Relaxed structures from a DFT study of Ru(CO)4 adsorbed on Ru/Si-terminated CsCl-type RuSi(110) precovered with 4.1 I per nm²

They can include metastable forms and reference structures, such as a clean host or a free molecule. Learned potentials proposed many of the starting structures, and made any amorphous part.

A slab (C4I4O4Ru33Si32), relaxed in rev-vdW-DF2 with the first 32 atoms held:
77
Lattice="10.1525 0 0 -3.3842 9.5719 0 0 0 25" pbc="T T F"
Ru 0.846 1.196 6
Si 3.384 1.196 6
Ru 5.922 1.196 6
Si 8.46 1.196 6
Si 0 3.59 6
Ru 2.538 3.59 6
Si 5.076 3.59 6
Ru 7.614 3.59 6
Ru -0.846 5.982 6
Si 1.692 5.982 6
Ru 4.23 5.982 6
Si 6.768 5.982 6
Si -1.692 8.375 6
Ru 0.846 8.375 6
Si 3.384 8.375 6
Ru 5.922 8.375 6
Si 0 0 8.072
Ru 2.538 0 8.072
Si 5.076 0 8.072
Ru 7.614 0 8.072
Ru -0.846 2.393 8.072
Si 1.692 2.393 8.072
Ru 4.23 2.393 8.072
Si 6.768 2.393 8.072
Si -1.692 4.786 8.072
Ru 0.846 4.786 8.072
Si 3.384 4.786 8.072
Ru 5.922 4.786 8.072
Ru -2.538 7.179 8.072
Si 0 7.179 8.072
Ru 2.538 7.179 8.072
Si 5.076 7.179 8.072
Ru 0.826 1.199 10.089
Si 3.377 1.198 10.138
Ru 5.933 1.2 10.076
Ru 2.514 3.608 10.098
Ru 7.612 3.603 10.128
Ru 4.249 5.964 10.096
Ru 5.958 8.345 10.124
Ru 0.848 8.358 10.098
Si 8.461 1.186 10.185
Si -0.019 3.587 10.205
Si 5.075 3.587 10.175
Ru -0.845 5.98 10.184
Si 1.703 5.985 10.196
Si 6.78 5.971 10.224
Si -1.694 8.376 10.207
Si 3.407 8.372 10.154
Ru 2.532 0.075 12.113
Ru 4.194 2.358 12.103
Ru 2.585 7.226 12.124
Ru 4.186 9.561 12.125
Si 5.075 -0.001 12.155
Si 1.658 2.419 12.156
Si 6.753 2.386 12.218
Ru 9.264 2.371 12.163
Si 3.381 4.786 12.206
Ru 5.873 4.753 12.191
Si 5.138 7.172 12.235
Si 0.008 0.005 12.329
Si 8.41 4.729 12.329
Ru 0.928 4.753 12.263
Ru 7.597 7.217 12.303
Si 0.065 7.277 12.25
Ru -0.725 6.026 14.235
C 1.03 4.826 14.34
C -2.425 7.275 14.409
I 3.643 1.004 14.556
I 3.743 8.015 14.554
I -0.514 1.546 14.775
I 5.504 4.503 14.865
O 1.722 4.448 15.209
O 7.17 7.789 15.303
C 0.15 7.133 15.543
C -1.401 4.928 15.694
O 0.639 7.668 16.437
O 8.534 4.411 16.697

A slab (C4I4O4Ru33Si32), relaxed in rev-vdW-DF2 with the first 32 atoms held:
77
Lattice="10.1525 0 0 -3.3842 9.5719 0 0 0 25" pbc="T T F"
Ru 0.846 1.196 6
Si 3.384 1.196 6
Ru 5.922 1.196 6
Si 8.46 1.196 6
Si 0 3.59 6
Ru 2.538 3.59 6
Si 5.076 3.59 6
Ru 7.614 3.59 6
Ru -0.846 5.982 6
Si 1.692 5.982 6
Ru 4.23 5.982 6
Si 6.768 5.982 6
Si -1.692 8.375 6
Ru 0.846 8.375 6
Si 3.384 8.375 6
Ru 5.922 8.375 6
Si 0 0 8.072
Ru 2.538 0 8.072
Si 5.076 0 8.072
Ru 7.614 0 8.072
Ru -0.846 2.393 8.072
Si 1.692 2.393 8.072
Ru 4.23 2.393 8.072
Si 6.768 2.393 8.072
Si -1.692 4.786 8.072
Ru 0.846 4.786 8.072
Si 3.384 4.786 8.072
Ru 5.922 4.786 8.072
Ru -2.538 7.179 8.072
Si 0 7.179 8.072
Ru 2.538 7.179 8.072
Si 5.076 7.179 8.072
Ru 0.838 1.186 10.097
Si 3.401 1.191 10.144
Ru 5.952 1.168 10.117
Si -0.011 3.604 10.144
Ru 2.542 3.595 10.072
Ru 7.579 3.604 10.098
Ru -0.882 6.001 10.117
Ru 4.236 5.991 10.136
Ru 0.871 8.347 10.097
Si 8.458 1.201 10.198
Si 5.07 3.585 10.184
Si 1.69 5.975 10.184
Si 6.747 5.986 10.221
Si -1.687 8.374 10.197
Si 3.395 8.357 10.221
Ru 5.921 8.374 10.183
Ru 2.599 0.038 12.111
Si 1.688 2.387 12.13
Ru 4.177 2.373 12.115
Ru -0.83 2.463 12.111
Ru 0.845 4.729 12.115
Si 0.085 0.119 12.236
Si 6.764 2.39 12.199
Ru 5.897 4.739 12.199
Si 3.369 4.764 12.231
Si 8.419 4.838 12.238
Ru 2.502 7.14 12.199
Si -0.001 7.173 12.2
Si 1.756 9.55 12.237
Ru 7.582 0.057 12.283
Si 5.052 7.144 12.338
Ru -2.473 7.167 12.282
Ru 6.039 8.539 14.231
C 7.702 0.203 14.37
C -2.375 7.327 14.37
I 3.77 0.866 14.547
I -0.44 3.843 14.547
I 5.74 4.386 14.87
I 2.222 6.875 14.87
O 7.151 0.761 15.243
O -1.667 6.992 15.243
C 0.146 0.208 15.397
C 5.378 7.602 15.821
O 0.635 0.903 16.175
O 5.158 7.29 16.906
